Computed values

hybrid DFT (HSE06) gives H interstitial in an amorphous In-Sc mixed oxide (In:Sc = 5:1 by moles of metal) (remark: a learned potential made the glass; not checked against measurements; leaves out levels buried in the valence band; some of its traps are shallow in r2SCAN, and may ionise in a larger cell) a σ(εKS) of the filled defect level over sites, charge -1, OH group with two trapped electrons nearby of 0.28 eV. HISS predicts that O-vacancy defect in a-In-Si-Zn-O of metal composition In:Si:Zn = 3:1:2 (atomic) (remark: a learned potential made the glass; leaves out levels buried in the valence band; some of its traps are shallow in r2SCAN, and may ionise in a larger cell) has a σ of the occupied KS defect level over sites, charge 0 of 0.47 eV. HSE06 (relaxed in HSE06) gives an O vacancy capturing one H in amorphous In-Ta-O (In:Ta = 5:1) (remark: a learned potential made the glass; not checked against measurements; leaves out levels buried in the valence band) a σ of the occupied KS defect level over sites, charge -1 of 0.19 eV. HISS gives H interstitial in 4:1:1 (In:Ga:Sn) amorphous In-Ga-Sn oxide (remark: a learned potential made the glass; not checked against measurements; leaves out levels buried in the valence band; some of its traps are shallow in r2SCAN, and may ionise in a larger cell) a σ(εKS) of the filled defect level over sites, charge -1, OH group with two trapped electrons nearby of 0.62 eV. HISS predicts that H interstitial in an amorphous In-Sn mixed oxide (In:Sn = 5:1 by moles of metal) (remark: a learned potential made the glass; not checked against measurements; leaves out levels buried in the valence band; some of its traps are shallow in r2SCAN, and may ionise in a larger cell) has a σ(εKS) of the filled defect level over sites, charge -1, OH group with two trapped electrons nearby of 0.35 eV. HSE06 (relaxed in HSE06) predicts that an O vacancy capturing one H in amorphous Ga-Zn-O (Ga:Zn = 5:1) (remark: a learned potential made the glass; not checked against measurements; leaves out levels buried in the valence band) has a σ of the occupied KS defect level over sites, charge -1 of 0.24 eV. HSE06 (relaxed in HSE06) predicts that missing oxygen atom in amorphous In-Sn oxide with an In-to-Sn atomic ratio of 1:1 (remark: a learned potential made the glass; probably too shallow; leaves out levels buried in the valence band; some of its traps are shallow in r2SCAN, and may ionise in a larger cell) has a σ of the occupied KS defect level over sites, charge 0 of 0.28 eV. hybrid DFT (HSE06) predicts that O-vacancy defect in a-Ga-Sn-Zn-O of metal composition Ga:Sn:Zn = 1:2:4 (atomic) (remark: a learned potential made the glass; probably too shallow; leaves out levels buried in the valence band; some of its traps are shallow in r2SCAN, and may ionise in a larger cell) has a σ of the occupied KS defect level over sites, charge 0 of 0.35 eV. HISS gives an O vacancy in amorphous In-Ge oxide (In:Ge = 5:1) (remark: a learned potential made the glass; leaves out levels buried in the valence band; some of its traps are shallow in r2SCAN, and may ionise in a larger cell) a σ of the occupied KS defect level over sites, charge 0 of 0.61 eV. HSE06 (relaxed in HSE06) predicts that H interstitial in 3:1:2 (In:Sn:Zn) amorphous In-Sn-Zn oxide (remark: a learned potential made the glass; not checked against measurements; leaves out levels buried in the valence band; some of its traps are shallow in r2SCAN, and may ionise in a larger cell) has a σ(εKS) of the filled defect level over sites, charge -1, OH group with two trapped electrons nearby of 0.25 eV. DFT (r2SCAN) gives H interstitial in 1:2:4 (Al:Sn:Zn) amorphous Al-Sn-Zn oxide (remark: a learned potential made the glass; not checked against measurements; leaves out levels buried in the valence band; some of its traps are shallow in r2SCAN, and may ionise in a larger cell) a σ(εKS) of the filled defect level over sites, charge -1, OH group with two trapped electrons nearby of 0.41 eV. hybrid DFT (HSE06) gives an O vacancy filled by one H in amorphous In-W-Zn oxide, In:W:Zn atomic ratio 3:1:2 (remark: a learned potential made the glass; not checked against measurements; leaves out levels buried in the valence band) a σ of the occupied KS defect level over sites, charge -1 of 0.34 eV.